First-principles data

Q: What does r2SCAN+rVV10 give for the band of the Si-O stretch of OH bonded to Si (one mode per cell) at the reacting site after the step O-SiMe3* + MgCp2 → O-Mg(C5H5)* + Si(C5H5)Me3 (earlier: SiMe3(NMe2) binds at O-H and loses NMe2 as HNMe2) on (101) surface of α-cristobalite SiO2 with 4.9 Q³ silanols/nm² (cell covering 1.6 square nanometres) (remark: such values missed their lab check in r2SCAN+rVV10; the product may have lower forms)?
A: The harmonic wavenumber is 921 cm-1 and the harmonic wavenumber with D in place of H is 924 cm-1.